Calculated properties

BaPtZnIn (space group R3m), ε_[0001] = +1.5%, uniaxial | PET-OMAD-S (machine-learned potential) | V/N 26.0 Å3/atom
Al<sub>2</sub>BP<sub>2</sub>As (space group I-4m2), -2.4% isotropic strain within the (001) plane | DFT-PBEsol | elastic strain energy 11.08 meV atom⁻¹ | average in-plane normal stress (+ tensile, − compressive) -4.255 GPa
LaLi5F8 (space group I-4m2) | SevenNet-l3i5 (machine-learned potential) | ΔE<sub>f</sub> -3.25 eV atom⁻¹
V<sub>2</sub>Mn<sub>3</sub> (space group I4/mmm) | DFT-HSE06 (remark: doubtful: a missing or small moment may come from starting with too little spin, or none; without LO-TO splitting) | highest-frequency Γ mode without LO–TO splitting 387 cm-1
PdAuAgIn (space group Pmmm) | DFT-PBEsol | DOS within ~0.2 eV of E<sub>F</sub> 0.412 states/eV per atom | average v<sub>F</sub> 7.467 10⁵ m/s | G<sub>VRH</sub> 33.52 GPa | aggregate Young's modulus Y (VRH) 93.18 GPa | direction-averaged Drude plasma frequency 6.888 eV | (ρλ)_avg over directions 9.308 10⁻¹⁶ Ω m²
WRu2 (space group P-1) | HISS (remark: without LO-TO splitting) | highest-frequency Γ mode without LO–TO splitting 253 cm-1
ZrNi<sub>3</sub> (space group Fmmm) | DFT-HSE06 | DOS within ~0.4 eV of E<sub>F</sub> 0.401 states/eV per atom | maximum zone-centre vibrational frequency of the computational cell 239.6 cm-1
Ga4N3P (space group P-43m), on the lattice of Al4N3P | DFT-HSE06 | computed E<sub>g</sub>^dir 0.780 eV